First-principles data

monoclinic Cl6 Cs1 Pu2 in C2/m | r2SCAN+rVV10 | ΔE_f: -2.4 eV atom⁻¹
monoclinic Co2 Sc2 Si1 in C2/c | r2SCAN meta-GGA | ΔE_f: -0.5 eV atom⁻¹
triclinic C10H10Cl4CuN2S in P-1 | r2SCAN+rVV10 | ΔE_f: -0.2 eV atom⁻¹
orthorhombic Ge2 In1 Te3 in Immm | r2SCAN+rVV10 | ΔE_f: -0.1 eV atom⁻¹
KSrAsO4·8H2O in I41md | r2SCAN meta-GGA | ΔE_f: -1.3 eV atom⁻¹
CaPd2SbH in Cmcm | r2SCAN meta-GGA | ΔE_f: -0.7 eV atom⁻¹
monoclinic Pa1 Rb2 Se4 Y1 in P2/m | r2SCAN+rVV10 | ΔE_f: -1.8 eV atom⁻¹
monoclinic Ge2 Sb1 Te4 in C2/m | r2SCAN+rVV10 | ΔE_f: 0.0 eV atom⁻¹
Pb4SnF10 in R-3m | r2SCAN meta-GGA | ΔE_f: -2.5 eV atom⁻¹
LiAsSeS in Pm | r2SCAN meta-GGA | ΔE_f: -0.7 eV atom⁻¹
orthorhombic F2 Na1 O2 Re1 in Cmcm | r2SCAN meta-GGA | ΔE_f: -2.3 eV atom⁻¹
monoclinic Ba1 Ga1 O5 W1 in C2/c | r2SCAN+U | ΔE_f: -2.5 eV atom⁻¹